Task: estimate the SevenNet-0 (machine-learned potential) result for TaRh3 (space group P63/mmc).
Answer: energy of formation -0.6 eV/atom

Q: What does HSEsol give for C6H12O2 (space group P-1)?
A: The calculated smallest direct gap is 7.173 eV.

Q: What does MACE-MPA-0 (machine-learned potential) give for GaPdNb6 (space group P-3, no. 147)?
A: The shear modulus (Hill average) is 65.90 GPa, the Young's modulus (Hill average) is 172.1 GPa, the highest zone-centre vibration of the computed cell is 184.2 cm⁻¹, the energy relative to the Pm-3 order is -11.51 meV/atom, the Poisson's ratio (Hill average) is 0.306 and the longitudinal speed of sound in a polycrystal is 5.205 km/s.

Task: estimate the HLE17 result for MgCoIrSn (space group F-43m) (+3% biaxial strain in the (110) plane, other dimensions held).
Answer: net moment 0.3 μB/atom

Q: What does LDA (VWN) give for Fe2TiSc (space group P4/mmm, no. 123)?
A: The density of states within about 0.2 eV of the Fermi level is 0.925 states/eV per atom, the mean Fermi velocity is 2.941 10⁵ m/s, the spin polarisation near the Fermi level is -22.50 % and the largest spin moment on one atom is 0.187 μB.

Task: estimate the PET-OMAD-S (machine-learned potential) result for GaIn2Sc2N5 (space group R3m, no. 160).
Answer: energy of formation -0.8 eV/atom

Task: estimate the PET-MAD-S 1.6 (machine-learned potential) result for BeZn3Se4 (space group P-43m) (-1.5% uniaxial strain along [001]).
Answer: volume 21 Å³/atom

Q: What does PET-OMat-S (machine-learned potential) give for NiFe7 (space group Pmmm, no. 47)?
A: The bulk modulus is 141 GPa.